Calculated properties

first intermediate in the aqueous cleavage of the Ge-N bond of Ge(OH)3-NHGe(OH)3 (a cluster model of the oxidised surface of a nitride of Ge) by F⁻, 3 further explicit waters, etchant at 1 mol/L, associative path; at this point: adduct; ωB97M-V/SMD//B3LYP-D4; Ge-N Wiberg bond order (bond to the leaving group): 0.74; intrinsic atomic orbital charge on the central Ge: 1.71 e; intrinsic atomic orbital charge on the leaving N: -1.08 e; Ge-F Wiberg bond order (new bond): 0.44
second transition state in the aqueous cleavage of the Ge-N bond of Ge(OH)3-NH2 (a cluster model of the oxidised surface of a nitride of Ge) by HCl, 3 further explicit waters, etchant at 1 mol/L, its parts already together, associative path; at this point: Ge-N breaks; ωB97M-V/SMD//B3LYP-D4; Ge-N Wiberg bond order (bond to the leaving group): 0.10; intrinsic atomic orbital charge on the central Ge: 1.60 e; intrinsic atomic orbital charge on the leaving N: -0.84 e
the first transition state in the aqueous cleavage of the Ge-N bond of Ge(OH)3-NHGe(OH)3 (a cluster model of the oxidised surface of a nitride of Ge) by HF, 3 further explicit waters, etchant at 1 mol/L, associative path; at this point: Ge-F forms and H transfer; ωB97M-V/SMD//B3LYP-D4; Ge-N Wiberg bond order (bond to the leaving group): 0.82; intrinsic atomic orbital charge on the central Ge: 1.71 e; intrinsic atomic orbital charge on the leaving N: -1.09 e; Ge-F Wiberg bond order (forming bond): 0.13
the second transition state in the aqueous cleavage of the Ge-N bond of Ge(OH)3-NHGeH3 (a cluster model of germanium oxynitride) by HF, 3 further explicit waters, etchant at 1 mol/L, associative path; at this point: Ge-N breaks; ωB97M-V/SMD//B3LYP-D4; Ge-N Wiberg bond order (bond to the leaving group): 0.07; intrinsic atomic orbital charge on the central Ge: 1.81 e; intrinsic atomic orbital charge on the leaving N: -0.95 e
Ge(OH)3-NHGe(OH)3(aq), before any attack on the bond shown by the dash; ωB97M-V/SMD//B3LYP-D4; Ge-N Wiberg bond order (bond to the leaving group): 0.82; intrinsic atomic orbital charge on the central Ge: 1.75 e; intrinsic atomic orbital charge on the leaving N: -1.10 e; HOMO energy: -10.398 eV; LUMO energy (may be a diffuse state): 0.372 eV
third transition state in the aqueous cleavage of the Ge-N bond of Ge(OH)3-NHGe(OH)3 (a cluster model of the oxidised surface of a nitride of Ge) by H2O2 (keeping its O-O bond), 3 further explicit waters, etchant at 1 mol/L, associative path; at this point: Ge-N breaks; ωB97M-V/SMD//B3LYP-D4; Ge-N Wiberg bond order (bond to the leaving group): 0.10; intrinsic atomic orbital charge on the central Ge: 1.75 e; intrinsic atomic orbital charge on the leaving N: -0.95 e
third transition state in the aqueous cleavage of the Ge-N bond of Ge(OH)3-NHGe(OH)3 (a cluster model of the oxidised surface of a nitride of Ge) by HF2⁻, 3 further explicit waters, etchant at 1 mol/L, associative path; at this point: Ge-N breaks; ωB97M-V/SMD//B3LYP-D4; Ge-N Wiberg bond order (bond to the leaving group): 0.07; intrinsic atomic orbital charge on the central Ge: 1.81 e; intrinsic atomic orbital charge on the leaving N: -0.97 e
second intermediate in the aqueous cleavage of the Ge-N bond of Ge(OH)3-NHGe(OH)3 (a cluster model of the oxidised surface of a nitride of Ge) by HF2⁻, 3 further explicit waters, etchant at 1 mol/L, associative path; at this point: adduct; ωB97M-V/SMD//B3LYP-D4; Ge-N Wiberg bond order (bond to the leaving group): 0.46; intrinsic atomic orbital charge on the central Ge: 1.74 e; intrinsic atomic orbital charge on the leaving N: -0.90 e; Ge-F Wiberg bond order (new bond): 0.50
the intermediate in the aqueous cleavage of the Ge-N bond of Ge(OH)3-NHGe(OH)3 (a cluster model of the oxidised surface of a nitride of Ge) by acid hydrolysis with H3O⁺, 3 further explicit waters, etchant at 1 mol/L, associative path; at this point: adduct; ωB97M-V/SMD//B3LYP-D4; Ge-N Wiberg bond order (bond to the leaving group): 0.49; intrinsic atomic orbital charge on the central Ge: 1.72 e; intrinsic atomic orbital charge on the leaving N: -0.89 e
first intermediate in the aqueous cleavage of the Ge-N bond of Ge(OH)3-NHGeH3 (a cluster model of germanium oxynitride) by HF2⁻, 3 further explicit waters, etchant at 1 mol/L, associative path; at this point: adduct; ωB97M-V/SMD//B3LYP-D4; Ge-N Wiberg bond order (bond to the leaving group): 0.49; intrinsic atomic orbital charge on the central Ge: 1.73 e; intrinsic atomic orbital charge on the leaving N: -0.87 e; Ge-F Wiberg bond order (new bond): 0.48
second intermediate in the aqueous cleavage of the Ge-N bond of Ge(OH)3-NHGe(OH)3 (a cluster model of the oxidised surface of a nitride of Ge) by H2O2 (keeping its O-O bond), 3 further explicit waters, etchant at 1 mol/L, associative path; at this point: adduct; ωB97M-V/SMD//B3LYP-D4; Ge-N Wiberg bond order (bond to the leaving group): 0.44; intrinsic atomic orbital charge on the central Ge: 1.70 e; intrinsic atomic orbital charge on the leaving N: -0.89 e
the first transition state in the aqueous cleavage of the Ge-N bond of Ge(OH)3-NH2 (a cluster model of the oxidised surface of a nitride of Ge) by HF, 3 further explicit waters, etchant at 1 mol/L, associative path; at this point: Ge-F forms; ωB97M-V/SMD//B3LYP-D4; Ge-N Wiberg bond order (bond to the leaving group): 0.57; intrinsic atomic orbital charge on the central Ge: 1.74 e; intrinsic atomic orbital charge on the leaving N: -0.75 e; Ge-F Wiberg bond order (forming bond): 0.07
third transition state in the aqueous cleavage of the Ge-N bond of Ge(OH)3-NHGeH3 (a cluster model of germanium oxynitride) by OH⁻, 3 further explicit waters, etchant at 1 mol/L, associative path; at this point: H transfer; ωB97M-V/SMD//B3LYP-D4; Ge-N Wiberg bond order (bond to the leaving group): 0.42; intrinsic atomic orbital charge on the central Ge: 1.66 e; intrinsic atomic orbital charge on the leaving N: -0.85 e
second transition state in the aqueous cleavage of the Ge-N bond of Ge(OH)3-NHGe(OH)3 (a cluster model of the oxidised surface of a nitride of Ge) by HCl, 3 further explicit waters, etchant at 1 mol/L, its parts already together, associative path; at this point: Ge-N breaks; ωB97M-V/SMD//B3LYP-D4; Ge-N Wiberg bond order (bond to the leaving group): 0.19; intrinsic atomic orbital charge on the central Ge: 1.59 e; intrinsic atomic orbital charge on the leaving N: -0.94 e
first transition state in the aqueous cleavage of the Ge-N bond of Ge(OH)3-NH2 (a cluster model of the oxidised surface of a nitride of Ge) by water, 3 further explicit waters, in pure water, associative path; at this point: Ge-O forms and 2 H transfers; ωB97M-V/SMD//B3LYP-D4; Ge-N Wiberg bond order (bond to the leaving group): 0.48; intrinsic atomic orbital charge on the central Ge: 1.68 e; intrinsic atomic orbital charge on the leaving N: -0.74 e; Ge-O Wiberg bond order (forming bond): 0.32